Calculated properties

crystal  case  functional  force pulling the SiF₃ fragment back toward the surface at 16.03 fs [eV/Å]  force pulling the SiF₃ fragment back toward the surface at 35.89 fs [eV/Å]  force pulling the SiF₃ fragment back toward the surface at 55.22 fs [eV/Å]  force pulling the SiF₃ fragment back toward the surface at 84.64 fs [eV/Å]  force pulling the SiF₃ fragment back toward the surface at 130.41 fs [eV/Å]  force pulling the SiF₃ fragment back toward the surface at 195.79 fs [eV/Å]
initially bare Si(100), with buckled dimers (p(2×2)), then modified (added F: 13.5 per nm²)  recoil ejection of SiF3 from the surface, kick along the outward normal to the group SiF3 as a whole, which has 1 Si-Si bond to the surface and whose Si lies 1.24 Å below the highest atom, 1.18 nm² cell at 0 K, one trajectory after a recoil of 4.865 eV  r2SCAN molecular dynamics  2.19  2.27  2.11  1.72  0.52  -0.02